| Crystal | Symmetry | System | Method | Remark | Result |
|---|---|---|---|---|---|
| Hf8Ti3Ta5Al12 | Cmm2 | - | r2SCAN, quasi-harmonic to first order | - | mean linear thermal expansion at 300 K by r2SCAN 7.4 10⁻⁶/K; mean linear thermal expansion from 300 to 1000 K by r2SCAN 7.9 10⁻⁶/K; mean Grüneisen parameter at 300 K by r2SCAN 1.42; thermal pressure coefficient at 300 K by r2SCAN 3.06 MPa/K |
| Sn3SbAs2 | I4/mmm | (001) facet | r2SCAN+rVV10 | - | surface energy 0.49 J/m² |
| Ag2HgSiTe4 | Pmn2_1 | - | DFT-r2SCAN | - | bulk modulus 43 GPa |
| Sc3Pd2Au4 | I4/mmm | spin-orbit: if heavy | Ziman's formula (on r2SCAN's electron-phonon coupling, with PBEsol's spin-orbit correction) | - | rise of the phonon-limited resistivity with temperature at 300 K in r2SCAN, with any correction for spin-orbit coupling 0.354 % per K |
| VTc2Si | P4/mmm | (001) surface | DFT-PBEsol | - | surface energy 2.68 J/m² |
| Pb2TiVO6 | I4mm | - | DFT-r2SCAN | - | net magnetic moment 0.00 μB per atom |
| AlZr6N8 | Fm-3m | - | DFT-r2SCAN | - | formation energy -1.79 eV per atom |
| LaCoTeO6 | P6_322 | - | DFT-HSE06 | - | computed least direct gap 4.63 eV |
| Ga3AlN4 | Pmn21 | - | DFT-r2SCAN | - | shear modulus 118 GPa; Young's modulus 297 GPa |
| CaBiGaTiO6 | Pc | - | r2SCANh | - | static dielectric constant 150.5 |
| Tl2SrSb4Si4O20 | P-31m | - | rev-vdW-DF2 | - | volume 15.9 Å³ per atom |
| BaSr3Ga3Al3O12Te | R3 | temperature: 300 | Boltzmann equation in PET-MAD, on a structure that the potential relaxed and DFT didn't | - | mean lattice thermal conductivity at 300 K by the Boltzmann equation in a learned potential 0.81 W/(m K); lattice thermal conductivity in its best direction at 300 K by the Boltzmann equation in a learned potential 1.06 W/(m K); lattice thermal conductivity in its worst direction at 300 K by the Boltzmann equation in a learned potential 0.68 W/(m K); ratio of the best direction's lattice thermal conductivity to the worst's at 300 K by the Boltzmann equation in a learned potential 1.55; mean lattice thermal conductivity with one isotope of each element at 300 K by the Boltzmann equation in a learned potential 0.81 W/(m K); mean width of the phonons, as a share of their frequency, at 300 K by the Boltzmann equation in a learned potential 6.25 % |
| AgOCN | P21/m | - | HSE06 with spin-orbit coupling | - | valley splitting of the valence edge in HSE06 0.000 meV; share of Rashba's pattern in the conduction edge's spins in HSE06 0.00 %; share of Rashba's pattern in the valence edge's spins in HSE06 0.00 % |
| Sn3As2 | R-3m | - | vdW-DF3-opt2 | - | density 6.48 g/cm³; energy above competing phases 8 meV/atom; states at Fermi level 0.31 per eV per atom |
| CdSb2I2 | R-3m | - | r2SCAN+D4 | - | volume 36.6 Å³ per atom |
| La2BiV2O8(AsO4) | C2/c | - | DFT-r2SCAN | - | computed band gap 3.22 eV |
| La2MgBi | Fm-3m | (110) facet | DFT-r2SCAN | - | work function 3.19 eV |
| NaInSb4 | Pnma | temperature: 300 | Boltzmann equation in r2SCAN | - | mean lattice thermal conductivity at 300 K by the Boltzmann equation in r2SCAN 0.62 W/(m K); lattice thermal conductivity in its worst direction at 300 K by the Boltzmann equation in r2SCAN 0.30 W/(m K); ratio of the best direction's lattice thermal conductivity to the worst's at 300 K by the Boltzmann equation in r2SCAN 4.26; mean width of the phonons, as a share of their frequency, at 300 K by the Boltzmann equation in r2SCAN 5.98 %; share of the lattice thermal conductivity that is tunnelling between modes at 300 K by the Boltzmann equation in r2SCAN 19.08 % |
| vanadium dioxide | I4/m | - | DFT-r2SCAN | - | largest atomic moment 0.85 μB; magnetisation 0.33 T; size of the spin polarisation at Fermi level 100 %; lead of parallel spins over the best other order 7 meV per magnetic atom |
| RbLaIn4I8 | P1 | - | r2SCAN+rVV10 | - | density 5.10 g/cm³; energy above competing phases 43 meV/atom; cohesive energy 2.97 eV/atom |
| CdGa2SiP4 | I-4 | temperature: 300 | Boltzmann equation in PET-MAD, on a structure that the potential relaxed and DFT didn't | - | mean lattice thermal conductivity at 300 K by the Boltzmann equation in a learned potential 18.34 W/(m K); lattice thermal conductivity in its best direction at 300 K by the Boltzmann equation in a learned potential 19.71 W/(m K); lattice thermal conductivity in its worst direction at 300 K by the Boltzmann equation in a learned potential 15.61 W/(m K); ratio of the best direction's lattice thermal conductivity to the worst's at 300 K by the Boltzmann equation in a learned potential 1.26; mean lattice thermal conductivity with one isotope of each element at 300 K by the Boltzmann equation in a learned potential 18.96 W/(m K); mean width of the phonons, as a share of their frequency, at 300 K by the Boltzmann equation in a learned potential 0.81 % |
| KNiO2 | Pbca | - | r2SCAN+U | - | computed least direct gap 1.84 eV |
| BeBO3 | P21/c | - | r2SCAN, quasi-harmonic to first order | - | mean linear thermal expansion at 300 K by r2SCAN 1.3 10⁻⁶/K; mean linear thermal expansion from 300 to 1000 K by r2SCAN 3.9 10⁻⁶/K; mean Grüneisen parameter at 300 K by r2SCAN 0.11; thermal pressure coefficient at 300 K by r2SCAN 0.23 MPa/K |
| Cd2Si3Se4S4 | P-4 | - | DFT-r2SCAN | - | computed band gap 2.81 eV |
| ZnCoMn5N7 | Cm | - | DFT-r2SCAN | - | shear modulus 122 GPa; Young's modulus 311 GPa |
| InGaO3 | P6_3/mmc | temperature: 300, grain: 20 | Boltzmann equation in PET-MAD, on a structure that the potential relaxed and DFT didn't | - | mean lattice thermal conductivity at 300 K by the Boltzmann equation in a learned potential 22.40 W/(m K); lattice thermal conductivity in its best direction at 300 K by the Boltzmann equation in a learned potential 24.57 W/(m K); lattice thermal conductivity in its worst direction at 300 K by the Boltzmann equation in a learned potential 18.06 W/(m K); ratio of the best direction's lattice thermal conductivity to the worst's at 300 K by the Boltzmann equation in a learned potential 1.36; mean lattice thermal conductivity with one isotope of each element at 300 K by the Boltzmann equation in a learned potential 22.54 W/(m K); mean width of the phonons, as a share of their frequency, at 300 K by the Boltzmann equation in a learned potential 1.57 % |
| ScAg7As | P4/nmm | - | DFT-r2SCAN | - | net magnetic moment 0.00 μB per atom |
| K2ZnV2O7 | P-421m | - | r2SCAN+U | - | shear modulus 20 GPa; Young's modulus 52 GPa |
| Tl2NiMnO6 | R3 | - | r2SCAN+U | - | formation energy -1.23 eV per atom |
| Li2Ag4PbBr8 | C2/m | - | r2SCAN+rVV10 | - | formation energy -0.87 eV per atom |
| ZnMn3O7 | R-3 | - | DFT-r2SCAN | the magnetic order is undecided | largest atomic moment 2.50 μB; magnetisation 0.90 T; lead of parallel spins over the best other order 0.0 meV per magnetic atom |
| GeSi | P6_3mc | - | DFT-HSE06 | - | formation energy 0.02 eV per atom |